First-principles data

Ag1 Ga6 Na1 (P4/mmm), (102) surface by r²SCAN → electron work function 4.22 eV
Os1 Pt1 Sc2 (Fm-3m), (110) surface by r2SCAN+rVV10 → electron work function 4.24 eV
Bi1 In2 Te3 (Immm), (010) surface by r2SCAN+rVV10 → electron work function 4.31 eV
Co5 Fe1 (Cmmm), (010) surface by r²SCAN → electron work function 4.43 eV
S1 Sb1 Sc2 (Pnma), (013) surface by r2SCAN+rVV10 → electron work function 3.87 eV
Ru2TcGa (Fm-3m), (311) surface by r²SCAN → electron work function 4.43 eV
Hf2 N1 (Pnnm), (110) surface by r²SCAN → electron work function 3.57 eV
Ti3Nb3Sn2 (R32), (10-11) surface by r²SCAN → electron work function 3.65 eV
C1 Mo2 (Pbcn), (121) surface by r²SCAN → electron work function 4.65 eV [observed: C1 Mo2 (phase not stated): work function 4.74 eV]
B3 Nb1 W1 (Cmcm), (170) surface by r²SCAN → electron work function 4.48 eV
Ti5Te4 (I4/m), (120) surface by GGA-PBEsol → electron work function 3.72 eV
BiNiSe (P213), (201) surface by r²SCAN → electron work function 4.50 eV
Al2 Fe8 Si1 (C2/m), (010) surface by r²SCAN → electron work function 4.70 eV
Au3 Ga4 Sr1 (P4/mmm), (102) surface by r²SCAN → electron work function 3.91 eV
Al2 Hf1 Zn1 (Cmcm), (130) surface by r²SCAN → electron work function 4.16 eV
Hf4 N4 Zr1 (I4/m), (310) surface by r²SCAN → electron work function 2.80 eV
Ca1 Cu2 Si2 (I4/mmm), (103) surface by r²SCAN → electron work function 3.92 eV
W6Mo (R-3), (14-50) surface by r²SCAN → electron work function 4.78 eV
Ti3Zn2O (P4132), (310) surface by r2SCAN+rVV10 → electron work function 3.94 eV
Au3 Cd1 (Pm-3m), (110) surface by r²SCAN → electron work function 4.67 eV
Al3 Cu1 Si2 Y3 (P-62m), (10-10) surface by r²SCAN → electron work function 2.88 eV
Pd5 Te1 (C2/m), (111) surface by r2SCAN+rVV10 → electron work function 4.81 eV
Ge2 Se3 (P-3m1), (0001) surface by r2SCAN+rVV10 → electron work function 5.06 eV
In3 Pt4 Sr2 (Cmce), (101) surface by r²SCAN → electron work function 3.73 eV